DFT results

1. Sc5PdAu4 in P4/mmm: r2SCAN width of the energy range where the principal components of Re ε differ in sign 0.00 eV, interband ε2 averaged over 800–2500 nm 16
2. Hf2Co5B4 in Fmmm: r2SCAN mean atoms-in-molecules (AIM) charge on Hf 1.81 e, mean atoms-in-molecules (AIM) charge on Co -0.35 e, mean atoms-in-molecules (AIM) charge on B -0.47 e
3. V12Pt3As in Pmmm, No. 47: r2SCAN net spin moment 0.00 μB per atom
4. Ba3ScIn4 in P4/mmm, No. 123: r2SCAN mean atoms-in-molecules (AIM) charge on Ba 1.07 e, mean atoms-in-molecules (AIM) charge on Sc 1.38 e, mean atoms-in-molecules (AIM) charge on In -1.15 e
5. Nd2ThPN5 in I4/mcm, No. 140: r2SCAN volume 13.4 Å³ per atom
6. PaCu4Si3 in P4/mmm, No. 123: r2SCAN free-carrier plasma energy without interband screening 3.81 eV, smallest principal Drude plasma energy ħω_p 3.01 eV, lowest plasmon energy ħω_pl 16.72 eV, plasmonic FOM (−Re ε/Im ε) at 633 nm 0.10, solar absorptance αs (opaque) 44 %, T_lum (film thickness 10 nm) 23 %
7. Cu5AlGe in P4/mmm, No. 123: r2SCAN density of electronic states at εF 0.30 per eV per atom
8. Zr6Ir7Al16 in Fm-3m, No. 225: r2SCAN nearest-neighbour Ir–Al distance 2.51 angstrom, nearest-neighbour Zr–Al distance 2.86 angstrom
9. Hf2SbAs in R3m: r2SCAN As quadrupolar coupling constant CQ (absolute value) 13.3 MHz, highest NQR transition frequency for As 6.64 MHz
10. YAg3Se3 in P-31m, No. 162: r2SCAN CBM effective mass 0.17 m0
11. Heusler Co2TaGa: r2SCAN mean atoms-in-molecules (AIM) charge on Co -0.60 e, mean atoms-in-molecules (AIM) charge on Ta 1.15 e, mean atoms-in-molecules (AIM) charge on Ga 0.05 e
12. Ti6O in P-31m: r2SCAN mean atoms-in-molecules (AIM) charge on Ti 0.25 e, mean atoms-in-molecules (AIM) charge on O -1.50 e